Simulation summary

When Y2C3N6 (C2/m) is calculated with DFT-r2SCAN (remark: doubtful), the reciprocal of the direction-averaged inverse hole effective mass is 1.572 m0.

We ran DFT (LDA) on Mn2PdAl3 (P4/mmm) (NSP calculation) and found that its electronic DOS in a window of about ±0.4 eV centered on the Fermi energy is 1.068 states/eV per atom.

We ran DFT-r2SCAN on MgHg3S4 (R3m) (+4.5% biaxial strain in the (11-20) plane) and found that its cell volume per atom is 26.4 Å³ per atom.

We ran PET-OMat-S (machine-learned potential) on CaAuZn3 (I4mm) and found that its elastic stiffness constant C44 is 18.80 GPa, its Hill-averaged Poisson ratio is 0.401, its longitudinal sound speed in the polycrystalline material is 3.242 km s⁻¹, its vt (polycrystal) is 1.320 km s⁻¹ and its θD from elastic constants is 163.9 K.

When Co4PdPt3 (P-6m2) is calculated with EAM (force field) (remark: without LO-TO splitting), the highest phonon wavenumber at q = 0 (without LO–TO splitting) is 275 1/cm.

We ran LDA+U on CaMn3SiGe3O12 (R-3) (cell parameters taken from CaCu3SiGe3O12) and found that its maximum local spin moment is 4.627 μ_B.

When PtAgCuAl (Pmmm) (shear strain of +2.25% between the [010] and [100] directions) is calculated with DFT-r2SCAN, the computed energy band gap is 0.00 eV.

When RhCo5 (P-62m) is calculated with DFT-r2SCAN, the cell volume per atom is 11.3 Å³ per atom.

When NaLi3Nb4O12 (Im-3m) is calculated with r2SCAN+rVV10, the computed lowest direct band-gap energy E_dir is 2.120 eV.

When Ag2CuIn2 (C2/m) is calculated with SOGGA, the cell volume per atom is 17.7 Å³ per atom.

When Bi2Al2Te3S3 (Pm) is calculated with HSE06+D3, the computed lowest direct band-gap energy E_dir is 1.041 eV.

When Y3CoZn2Al3 (P-62m) is calculated with SevenNet-l3i5 (machine-learned potential), the VRH shear modulus G is 28.78 GPa, the Hill Young's modulus EH is 76.50 GPa, the elastic stiffness constant C11 is 102.9 GPa, the elastic stiffness constant C12 is 51.83 GPa, the elastic stiffness constant C13 is 64.28 GPa and the elastic stiffness constant C33 is 105.6 GPa.